DFT results

r2SCAN run on orthorhombic PbSiGe2 (Pmm2, no. 25), in the unit cell of SnSiGe2 finished: θD from elastic constants = 280.1 K